Simulation summary

YPdSn (space group Pnma), (100) surface | r2SCAN meta-GGA | surface energy γ 1.3 J/m^2
Nb2TaO6 (1 0 0) surface (space group P42/mnm) | DFT (PBEsol) (remark: perhaps lowered by a distortion) | surface energy γ 1.1 J/m^2
W3Ge4 (1 1 0) surface (space group I4/mmm) | r2SCAN meta-GGA | surface energy γ 1.8 J/m^2
Pt2Au (space group P-3m1), (01-12) surface | r2SCAN meta-GGA | surface energy γ 1.4 J/m^2
Pt3PrB (1 1 2) surface (space group P4mm) | r2SCAN meta-GGA | surface energy γ 1.4 J/m^2
chalcopyrite copper gallium ditelluride (1 0 1) surface | r2SCAN meta-GGA | surface energy γ 0.4 J/m^2
HgCuTe2 (1 0 2) surface (space group I-42d) | r²SCAN+rVV10 | surface energy γ 0.4 J/m^2
ScB4 (2 1 1) surface (space group P4/mbm) | DFT-LDA | surface energy γ 2.2 J/m^2
Hf3Mg5 (0 0 1) surface (space group P4/mmm) | r²SCAN+rVV10 | surface energy γ 0.9 J/m^2
hcp Sc (space group P63/mmc), (0001) surface | r²SCAN+rVV10 | surface energy γ 1.4 J/m^2
Rh4Mg4La3 (1 1 2) surface (space group Immm) | r2SCAN meta-GGA (remark: perhaps lowered by a distortion) | surface energy γ 0.9 J/m^2
Ni6Nb7 (10-11) surface (space group R-3m), no spin | DFT (PBEsol) | surface energy γ 2.7 J/m^2